Formula & Symmetry & Functional & Result \\
\hline
orthorhombic Nb$_{12}$ZnGa$_3$ & Pmmm & r²SCAN & bare conduction-electron plasma energy E$_p$ 3.90 eV; minimum unscreened ħω_p over polarizations 3.77 eV; lowest plasmon excitation energy 19.50 eV; −Re(ε)/Im(ε) at a wavelength of 633 nm 0.12; total solar absorptance of an opaque surface 36 %; T$_{vis}$ of a 10 nm film 18 % \\
hexagonal RaReH$_9$ & P6$_3$/mmc & r²SCAN & computed E$_{gap}$ 4.61 eV \\
triclinic Na$_4$SeO$_5$ & P$\bar{1}$ & r²SCAN & atomic volume 12.1 Å3/atom \\
VNi4Pt3 & I4/mmm & r²SCAN & average V spin magnetic moment within the atomic sphere 1.01 μB \\